When an O vacancy occupied by a single H atom in amorphous In-Ga-Zn-O (In:Ga:Zn = 1:1:2) (one H–Ga bond (1.66 Å) and one H–Zn bond (1.70 Å), first O neighbour of H at 2.67 Å, defect in the 0 charge state) is calculated with DFT (r2SCAN) (remark: a learned potential made the glass), the QTAIM charge of H is -0.46 e.